| Compound | Symmetry | System | Functional | Remark | Result |
|---|---|---|---|---|---|
| reaction 1/2 [RhCl(CO)2]2(g) + 1/10 Si2H6(g) → Rh(s) + 1/5 SiCl2(g) + 2 CO(g) + 3/5 HCl(g) | - | - | rev-vdW-DF2 | this method missed its lab check, putting depositions too far uphill | Gibbs reaction energy at 200 °C, all gases at 1 bar each 0.01 eV; Gibbs reaction energy at 300 °C, all gases at 1 bar each -0.29 eV; Gibbs reaction energy at 400 °C, all gases at 1 bar each -0.59 eV |
| reaction TiCp(NH)Cl3* → TiCpCl3* + NH* on N/Ti-terminated TiN(100) | - | - | harmonic transition-state theory on r2SCAN+rVV10//rev-vdW-DF2 | the same calculation in rev-vdW-DF2 missed its lab check on barriers; an adsorbed state has a lower form, perhaps behind a barrier | base-10 logarithm of the per-site reverse rate constant in s⁻¹ at 300 °C and unit coverages 6.5 |
| TiTaN2 | I41/amd | Sn on N's site, an ordered alloy | optB86b-vdW on r2SCAN geometries | not checked against measurements | solution energy of Sn relative to bulk Sn and N2 10.73 eV |
| excess chlorine atom in a-W2C | - | average over simulation cells, zero-point energy not included | RPBE on rescaled r2SCAN geometries | not checked against measurements; the glass itself settled at a saddle, which makes this unsure; for H in metallic glasses such barriers are mostly above the measured ones; a learned potential made the glass | permeation activation energy EP per atom with respect to Cl2 gas 5.49 eV |
| hcp-Ru STGB (10-12)[1-210] with Ge solute | - | Γ = 1/0.69 atoms/nm² | RPBE | only its sign in r2SCAN was checked against measurements | Δ(2γ_int) per solute atom in the Rice-Wang model, solute at its most stable site on either fracture surface (negative = embrittling) -1.39 eV |
| amorphous In-Ga-Zn oxide (In:Ga:Zn = 1:3:6) | - | Ga atom (bonded to 4 O; 3.88 Å from the defect) at interstitial H (charge -1; as a hydroxyl; nearest metals Zn at 2.4 Å, Zn at 2.4 Å, Ga at 2.6 Å, In at 2.7 Å and Ga at 3.0 Å) | LAK on r2SCAN geometries | such values missed their lab check; a learned potential made the glass; metals trap two of the electrons, and in HSE06 such forms are almost never as stable as charge +1; includes a lasting rearrangement of the glass | ⁷¹Ga quadrupolar coupling constant C_Q 13.1 MHz |
| amorphous InGaZnO4 with 6.9 OH per nm² | - | C atom (in C12H33HfN4; bonded to 2 H, N and C; one of 4 alike) of reacted Hf(NEtMe)4 (turned into C12H33HfN4 (with H from the slab, on Ga and O)), coverage 0.43 per nm² | r2SCAN ΔSCF on r2SCAN+rVV10 geometries | its lab check passed, but had no case like this; one small patch, and a learned potential made the glass; the surface is metastable, as it has a lower form; other products may be lower | C 1s BE (vs. E_vac of the adsorbate-free surface, one-point calibration to experiment) 290.30 eV |
| the aqueous cleavage of the Si-N bond of Si(NH2)F2-NHSiH3 (a cluster model of silicon nitride) by HO2⁻ (keeping its O-O bond) | - | 3 further explicit waters, etchant at 1 mol/L, associative path | r2SCAN-D4/SMD//B3LYP-D4 | this method missed its lab check; the change with temperature is unreliable; ωB97M-V's Si-N barriers are far below those from measured etch rates | base-10 logarithm of the per-bond Eyring rate in s⁻¹ at 80 °C and an etchant concentration of 1 mol L⁻¹ 7.4 |